When Pt2SnS2Te3Se (Cm, no. 8) is calculated with LDA, the computed electronic band gap is 0.00 eV.

We ran r2SCAN+rVV10 on Sn2AuInNi2 (P-4m2, no. 115) (on the lattice of Cu2InAuSn2) and found that its mean density of states in a window of roughly ±0.2 eV centred on E_F is 0.492 states/eV per atom.